crystal & space group & case & theory & log tracer diffusion coefficient of Cu (or its upper limit) at 600 K in the perfect crystal [log₁₀ of cm²/s] & log10 of Cu's ionic conductivity (or its upper limit) at 600 K in the perfect crystal, in dynamics under a potential corrected by DFT [S/cm] & activation energy of Cu's diffusion in the perfect crystal, in dynamics under a potential corrected by DFT [eV] \\
\hline
Cu$_8$P$_2$S$_5$ & No. 8 & element: Cu, temperature: 600, vacancies: 0 & PET-MAD corrected by r²SCAN, by classical dynamics & -5.81 & -1.67 & 0.33 \\